Simulation summary

hexagonal AlAuHf(112̄0) surface in P6̄m2, No. 187, film thickness 4.4 Å; MS1; surface formation energy: 1.7 J m-2
cubic Pd(1 1 1) surface in Fm3̄m, No. 225, film thickness 8.9 Å; DFT-r2SCAN; surface formation energy: 1.6 J m-2; vs experimental value: Pd (fcc, Fm-3m): mean surface energy 2.1 J/m²
rhombohedral Cu₂NiRu(112̄0) surface in R3m, No. 160, film thickness 7.7 Å; DFT-PBEsol; surface formation energy: 2.4 J m-2
MgIn8 in I4/mmm, (001) surface, 9.8 Å film; BEEF-vdW (remark: doubtful); surface formation energy: 0.3 J m-2
orthorhombic Pd₅Sn(1 1 0) surface in Cmme, No. 67, film thickness 9.1 Å; WC (remark: doubtful: it includes the strain energy of another functional's geometry); surface formation energy: 1.5 J m-2
Cs2Ga3 in I4/mmm, (101) surface, 17.3 Å film; BLYP (remark: doubtful: it includes the strain energy of another functional's geometry); surface formation energy: -0.1 J m-2
tetragonal CaPt₃Si(1 0 0) surface in I4mm, No. 107, film thickness 6.0 Å; DFT-HSE06; surface formation energy: 1.4 J m-2
orthorhombic CoRu₅Sc₆(0 0 1) surface in Immm, No. 71, film thickness 6.7 Å; DFT-PBEsol; surface formation energy: 2.2 J m-2
Sr4CaO5 in I4/m, (001) surface, 10.1 Å film; N12-SX (remark: doubtful: it includes the strain energy of another functional's geometry); surface formation energy: 0.6 J m-2
tetragonal CdN₂Si(1 1 0) surface in I4̄2d, No. 122, film thickness 16.9 Å; DFT-HSE06; surface formation energy: 1.9 J m-2
IrAlF6 in R-3, (10-10) surface, 7.1 Å film; r2SCAN+rVV10; surface formation energy: 1.6 J m-2
rhombohedral LaRbSe₂(112̄0) surface in R3̄m, No. 166, film thickness 8.8 Å; r2SCAN+D3(BJ); surface formation energy: 0.7 J m-2
Zr3Ti2Ag in P4/mmm, (110) surface, 4.3 Å film; DFT-PBEsol; surface formation energy: 1.6 J m-2
tetragonal Co₄Ni(1 1 0) surface in I4/m, No. 87, film thickness 11.6 Å; MS0 (remark: doubtful: it includes the strain energy of another functional's geometry); surface formation energy: 2.7 J m-2
orthorhombic AuSr₂(0 0 1) surface in Pnnm, No. 58, film thickness 9.0 Å; DFT-r2SCAN; surface formation energy: 0.5 J m-2
tetragonal PtRhScSn(1 0 0) surface in I4̄m2, No. 119, film thickness 4.2 Å; DFT-PBEsol; surface formation energy: 1.5 J m-2